Simulation summary

compound	symmetry	system	method	surface energy [J/m2]
ZrCoP	Pnma	(013) surface, no spin	r2SCAN+rVV10	2.4
Li2CdTiO4(114)	#121	-	DFT-r2SCAN	1.1
InSb-IV	Cmcm	(001) surface, another cut	r2SCAN+rVV10	0.5
CuInTeS(011)	#24	-	r2SCAN+rVV10	0.5
DyIr2Si2(201)	#129	-	DFT-r2SCAN	1.9
Rb2WO4(201)	#12	-	r2SCAN+rVV10	0.4
Ni5Ru2(221)	#15	-	DFT-r2SCAN	2.4
Mg7Tl2	P-31m	(2-1-12) surface	DFT-r2SCAN	0.6
Ti8ON3	Cmmm	(100) surface	DFT-r2SCAN	2.4
phenakite (Be2SiO4)	-	(11-20) surface plane	DFT-r2SCAN	1.8
YMn2Ge2(103)	#139	-	DFT-r2SCAN	1.0
rutile IrO2(210)	-	-	DFT-r2SCAN	2.1
Hg2Cd2ZnSe5	C2	(221) surface	r2SCAN+rVV10	0.4
Sr4Ag3Mn2O4S4(011)	#72	-	DFT-r2SCAN	0.8
Pr3GaGe3(114)	#44	-	DFT-r2SCAN	0.9
BaS3(102)	#113	-	r2SCAN+rVV10	0.6